Computed values

## orthorhombic HfZrWN3(010) (Imm2), 8.9 Å thick film
PBE results
surface energy per unit area: 1.2 J m-2

## hexagonal KNbS2(11-20) (P6_3/mmc), 3.4 Å thick film
PBEsol results
surface energy per unit area: 0.8 J m-2

## Ag2GaSn (P-6m2), (11-20) surface, 8.1 Å film
PET-OMAD-S (machine-learned potential) results
surface energy per unit area: 0.5 J m-2

## monoclinic HfTi3N4(010) (C2/m), 7.6 Å thick film
r2SCAN results
surface energy per unit area: 3.0 J m-2

## rhombohedral In2PSb(11-20) (R3m), 6.6 Å thick film
PBE+D3(BJ) results
remark: doubtful: it includes the strain energy of another functional's geometry
surface energy per unit area: 0.6 J m-2

## Pb5S4Se (I4/mmm), (110) surface, 5.9 Å film
r2SCAN results
remark: doubtful: it includes the strain energy of another functional's geometry
surface energy per unit area: 0.1 J m-2

## Pd2LiBi (Fm-3m), (110) surface, 4.6 Å film
SevenNet-l3i5 (machine-learned potential) results
surface energy per unit area: 0.4 J m-2

## TiNiSi-type MnCoSi(100), 11.4 Å thick film
LDA results
remark: doubtful: it includes the strain energy of another functional's geometry
surface energy per unit area: 2.9 J m-2

## orthorhombic VPtNi(100) (Imm2), 5.3 Å thick film
PBEsol results
surface energy per unit area: 2.8 J m-2

## tetragonal CaNi2Ge2(100) (I4/mmm), 6.1 Å thick film
PET-OMat-S (machine-learned potential) results
surface energy per unit area: 1.1 J m-2

## ZrTaC2 (R-3m), (11-20) surface, 4.8 Å film
PBEsol results
surface energy per unit area: 3.7 J m-2

## B2 AlRu(110), 4.2 Å thick film
PBE results
surface energy per unit area: 2.4 J m-2

## AuInSn (R-3m), (11-20) surface, 4.7 Å film
PBE results
remark: doubtful: it includes the strain energy of another functional's geometry
surface energy per unit area: 0.5 J m-2

## tetragonal Ba3Sc2O6(101) (I4/mmm), 4.0 Å thick film
SevenNet-l3i5 (machine-learned potential) results
surface energy per unit area: 0.6 J m-2

## cubic Co(001) (Fd-3m), 4.3 Å thick film
PBE results
surface energy per unit area: 2.4 J m-2
experiment: Co (phase not stated): mean surface energy 1.95 J/m² (at melting point)

## CrB4 (Immm), (110) surface, 9.7 Å film
MACE-MPA-0 (machine-learned potential) results
surface energy per unit area: 2.4 J m-2

## tetragonal HfZrN2(110) (P4/mmm), 9.0 Å thick film
PBE results
remark: doubtful: it includes the strain energy of another functional's geometry
surface energy per unit area: 1.5 J m-2

## B11 TiAg(110), 6.1 Å thick film
PBEsol results
surface energy per unit area: 1.8 J m-2

## LaAlO3 (I4/mcm), (100) surface, 5.4 Å film
PBE+D3(BJ) results
remark: doubtful: it includes the strain energy of another functional's geometry
surface energy per unit area: 1.5 J m-2

## orthorhombic CrGeTe2(100) (Pnnm), 6.8 Å thick film
PET-OMat-S (machine-learned potential) results
surface energy per unit area: 0.3 J m-2

## orthorhombic TiSi(100) (Cmmm), 9.1 Å thick film
PBE results
surface energy per unit area: 1.6 J m-2

## hcp Pb(0001), 8.8 Å thick film
PBE results
surface energy per unit area: 0.3 J m-2
experiment: Pb (fcc, Fm-3m): mean surface energy 0.56 J/m²

## tetragonal YAgTe2(100) (P-42_1m), 3.5 Å thick film
PBEsol results
surface energy per unit area: 0.6 J m-2

## tetragonal BaSrO2(110) (P4/mmm), 10.7 Å thick film
PBEsol results
surface energy per unit area: 0.4 J m-2

## bcc Fe(001), 17.0 Å thick film
MACE-MPA-0 (machine-learned potential) results
surface energy per unit area: 2.5 J m-2
experiment: Fe (Im-3m): mean surface energy 2.1 J/m² (generally measured just below the melting point)

## hcp Y(0001), 13.9 Å thick film
WC results
remark: doubtful: it includes the strain energy of another functional's geometry
surface energy per unit area: 1.1 J m-2

## HfZrC2 (P4/mmm), (110) surface, 4.6 Å film
PBEsol results
surface energy per unit area: 2.0 J m-2

## CdZnS2 (P3m1), (11-20) surface, 3.9 Å film
PBEsol results
surface energy per unit area: 0.3 J m-2

## rhombohedral ScInO3(0001) (R-3), 19.4 Å thick film
SevenNet-l3i5+D3(BJ) (machine-learned potential) results
surface energy per unit area: 1.3 J m-2

## rhombohedral B2NP(11-20) (R3m), 10.1 Å thick film
PBEsol results
surface energy per unit area: 0.6 J m-2

## cubic Ca3Sr(111) (Pm-3m), 6.4 Å thick film
SevenNet-0 (machine-learned potential) results
surface energy per unit area: 0.2 J m-2

## half-Heusler HfNiSi(110), 10.1 Å thick film
PW91 results
remark: doubtful: it includes the strain energy of another functional's geometry
surface energy per unit area: 2.4 J m-2